Calculated properties

According to r2SCAN+U, Ba$_3$ZnMo$_2$O$_9$ (space group C2, #5) has a shear modulus of 65.3 GPa, a Young modulus of 169 GPa, a Poisson's ratio (μ) of 0.30, a D$_{calc}$ of 6.66 g/cc, a bulk modulus of 139 GPa and a universal anisotropic index of 0.49. According to DFT-r2SCAN, YHfGa$_6$ (space group P4/mmm, #123) has a shear modulus of 38.5 GPa, a Young modulus of 101 GPa, a Poisson's ratio (μ) of 0.31, a D$_{calc}$ of 7.95 g/cc, a bulk modulus of 87.9 GPa and a universal anisotropic index of 0.05. At the r2SCAN+U+rVV10 level, Rb$_2$MnCl$_4$ (space group I4/mmm, #139) shows a shear modulus of 10.8 GPa, a Young modulus of 28.3 GPa, a Poisson's ratio (μ) of 0.31, a D$_{calc}$ of 3.02 g/cc, a bulk modulus of 25.3 GPa and a universal anisotropic index of 1.4. In experiments on it, the density is 2.97 g/cm³ (K2NiF4 type, immersion). According to DFT-r2SCAN, La$_2$Ni$_4$CuSi$_3$ (space group P-4m2, #115) has a shear modulus of 45.0 GPa, a Young modulus of 121 GPa, a Poisson's ratio (μ) of 0.34, a D$_{calc}$ of 6.82 g/cc, a bulk modulus of 128 GPa and a universal anisotropic index of 1.2. According to DFT-r2SCAN, YZn$_6$Ga$_2$ (space group P4/mmm, #123) has a shear modulus of 44.6 GPa, a Young modulus of 114 GPa, a Poisson's ratio (μ) of 0.28, a D$_{calc}$ of 7.03 g/cc, a bulk modulus of 87.0 GPa and a universal anisotropic index of 0.22. According to DFT-r2SCAN, Hf$_3$Rh$_2$PdGaAl$_2$ (space group Amm2, #38) has a shear modulus of 58.4 GPa, a Young modulus of 157 GPa, a Poisson's ratio (μ) of 0.34, a D$_{calc}$ of 10.6 g/cc, a bulk modulus of 160 GPa and a universal anisotropic index of 2.2. According to r2SCAN+U, Sr$_3$LaMn$_2$Ti$_2$O$_{12}$ (space group P1, #1) has a shear modulus of 95.0 GPa, a Young modulus of 242 GPa, a Poisson's ratio (μ) of 0.27, a D$_{calc}$ of 5.65 g/cc, a bulk modulus of 176 GPa and a universal anisotropic index of 0.11. According to r2SCAN+rVV10, Ba$_4$LaSe$_5$ (space group I4/mmm, #139) has a shear modulus of 25.6 GPa, a Young modulus of 64.8 GPa, a Poisson's ratio (μ) of 0.26, a D$_{calc}$ of 5.27 g/cc, a bulk modulus of 45.8 GPa and a universal anisotropic index of 1.6.